InAlPSb (R3m)
functional: DFT-PBEsol
E_form: -0.19 eV atom⁻¹

Cd2ZnTe3 (Imm2, No. 44)
functional: bond-order (force field)
V/N: 31.7 Å3/atom

ordered GeTe0.75S0.25, two-dimensional crystal
functional: DFT-PBE
cell length a: 8.342 Å
cell length b: 8.700 Å
mean distance to the closest neighbouring atom: 2.584 Å
geometric thickness (center to center of the outermost atoms): 3.083 Å
minimum distance from Ge to its nearest neighbors: 2.405 Å
longest Ge bond length in the first coordination shell: 3.173 Å

ordered Ba0.5Sr0.5ZrO3 (P4/mmm, No. 123), -1% (001) biaxial strain
functional: HSE06@PBE
theoretical minimum direct band gap: 5.413 eV

ordered W0.25Mo0.75 (P2/m, No. 10), +1.5% (001) biaxial strain
functional: EAM (force field)
V/N: 16.0 Å3/atom

ordered W0.75Mo0.25S2 (Imm2, No. 44)
functional: GFN1-xTB (tight binding)
V/N: 17.2 Å3/atom

tetrataenite (NiFe), at 3 GPa
functional: DFT-PBEsol
remark: without LO-TO splitting
maximum zone-center phonon frequency (no LO-TO splitting): 308 cm⁻¹

TiSiO4 (Cmmm, No. 65), (010) in-plane biaxial strain of +1.6%, no out-of-plane cell relaxation
functional: DFT-PBE
theoretical minimum direct band gap: 1.071 eV